Computed values

Task: estimate the vdW-DF2 result for hexafluoroacetylacetone (enol) adsorbed on bare TiN(100) (coverage 0.86 per nm², intact) (remark: at best metastable, as a reacted form is lower in r2SCAN+rVV10).
Answer: shortest adsorbate–surface O–Ti distance 1.99 Å

Q: What does r2SCAN+rVV10 give for AlMe2(OiPr) adsorbed on bare anatase TiO2(101) (coverage 0.86 per nm², intact)?
A: The shortest adsorbate–surface O–Ti distance is 2.03 Å, the shortest adsorbate–surface Al–O distance is 1.86 Å, the largest adsorption-induced change in Al-O bond length is 0.184 Å, the largest adsorption-induced change in C-O bond length is 0.050 Å and the largest adsorption-induced change in Al-C bond length is 0.042 Å.

Q: What does vdW-DF2 give for adsorbed methanol on the bare (0001) surface of titanium (0.84 intact molecules per nm²) (remark: at best metastable, as a reacted form is lower in r2SCAN+rVV10)?
A: The shortest adsorbate–surface O–Ti distance is 2.38 Å.

Q: What does rev-vdW-DF2 give for CH3CH(CH3)OH adsorbed on Si/Ti-terminated C54-TiSi2(131) (axes a < b < c)?
A: The shortest O-Ti distance (adsorbate O, surface Ti) is 2.09 Å, the length of the C–C bond in the adsorbed state is 1.51 Å and the intramolecular C–O bond length of the adsorbed species is 1.48 Å.